r²SCAN+rVV10 run on NaRhSe2 (#166), neutral antisite Rh on the Na sublattice (RhNa), 28-atom cell, from the pure elements (remark: doubtful: it includes the strain energy of another functional's geometry) finished: defect formation energy = 3.4 eV
r²SCAN run on NaBa4CuC2O10 (#121), neutral Ba self-interstitial (Ba(i)), 36-atom cell, from the pure elements finished: defect formation energy = 2.5 eV
PBEsol run on La2Ag3InAl4 (#115), neutral antisite Ag on the La sublattice (AgLa), 30-atom cell, from the pure elements finished: defect formation energy = 3.5 eV
optB88-vdW run on SrPdTe (P-6m2), neutral Te vacancy (site 2 of 2), 36-atom cell, from the pure elements (remark: doubtful: it includes the strain energy of another functional's geometry) finished: defect formation energy = 2.4 eV
LDA run on Mg2YBiO6 (#146), neutral Y-site vacancy (VY), 40-atom cell, from the pure elements (remark: doubtful: it includes the strain energy of another functional's geometry) finished: defect formation energy = 14.6 eV
PBEsol run on Mg14NiSn (#187), neutral antisite Ni on the Mg sublattice (NiMg) (next to 10 Mg, 1 Ni and 1 Sn), 32-atom cell, from the pure elements finished: defect formation energy = 0.4 eV
PBEsol run on Ba2Mg3Zn (#166), neutral interstitial O atom (O(i)), 24-atom cell, from the pure elements finished: defect formation energy = -4.6 eV
r²SCAN run on ScCu2Si2 (#139), neutral Si-site vacancy (VSi), 25-atom cell, from the pure elements finished: defect formation energy = 2.0 eV
PET-OMat-S (machine-learned potential) run on HfTi4C2N3 (#12), neutral N-site vacancy (VN) (next to 1 Hf and 5 Ti), 30-atom cell, from the pure elements finished: defect formation energy = 2.8 eV
BEEF-vdW run on RbGaBiH (#156), neutral Bi-site vacancy (VBi), 36-atom cell, from the pure elements (remark: doubtful: it includes the strain energy of another functional's geometry) finished: defect formation energy = 1.8 eV
r²SCAN run on SrCuTeO6 (#149), neutral interstitial Li atom (Li(i)), 27-atom cell, from the pure elements finished: defect formation energy = -4.1 eV
HSE06 run on Cd3ZnTe4 (#26), neutral Te-site vacancy (VTe) (site 4 of 4), 32-atom cell, from the pure elements (remark: doubtful: it includes the strain energy of another functional's geometry) finished: defect formation energy = 3.0 eV
BEEF-vdW run on LaRh2P2 (#139), neutral Rh-site vacancy (VRh) (5-fold site), 30-atom cell, from the pure elements (remark: doubtful: it includes the strain energy of another functional's geometry) finished: defect formation energy = 2.0 eV
HSE06 run on MgIrP (#157), neutral interstitial O atom (O(i)), 27-atom cell, from the pure elements (remark: doubtful: it includes the strain energy of another functional's geometry) finished: defect formation energy = 0.4 eV
PET-OMat-S (machine-learned potential) run on La3PdCu3 (#44), neutral antisite Cu on the La sublattice (CuLa) (12-fold site), 35-atom cell, from the pure elements finished: defect formation energy = 2.8 eV
r²SCAN+rVV10 run on Sc6Ru5Co (#71), neutral antisite Co on the Ru sublattice (CoRu) (site 2 of 3), 24-atom cell, from the pure elements finished: defect formation energy = 0.6 eV
r²SCAN+rVV10 run on LiCuIn2Se4 (#121), neutral In-site vacancy (VIn), 32-atom cell, from the pure elements finished: defect formation energy = 3.9 eV
r²SCAN run on NbWMo6 (P4/mmm), neutral Nb-on-W antisite, 32-atom cell, from the pure elements finished: defect formation energy = -0.4 eV
PBEsol run on TiFe6Sn6 (#191), neutral Sn-site vacancy (VSn) (site 1 of 3), 39-atom cell, from the pure elements (remark: not the ground state) finished: defect formation energy = 2.3 eV
PBEsol run on CsRbH2 (Cmmm), neutral Rb vacancy, under +1.2% of biaxial strain in the (110) plane, 32-atom cell, from the pure elements finished: defect formation energy = 2.1 eV
r²SCAN-L run on Ga5Al2As3Sb4 (Imm2), neutral Ga-on-Sb antisite (next to 2 Al and 2 Ga), 28-atom cell, from the pure elements (remark: doubtful: it includes the strain energy of another functional's geometry) finished: defect formation energy = 1.4 eV
r²SCAN+rVV10 run on BaSrZnWO6 (F-43m), neutral Zn-on-Sr antisite, 40-atom cell, from the pure elements (remark: doubtful: the cell's symmetry or starting geometry may have kept it from a lower structure) finished: defect formation energy = 7.5 eV
PBEsol run on SrAl2S4 (Cccm), neutral Sr vacancy, 28-atom cell, from the pure elements finished: defect formation energy = 8.0 eV
LDA run on NbW3Mo2 (P4/mmm), neutral Mo vacancy, 24-atom cell, from the pure elements (remark: doubtful: it includes the strain energy of another functional's geometry) finished: defect formation energy = 3.9 eV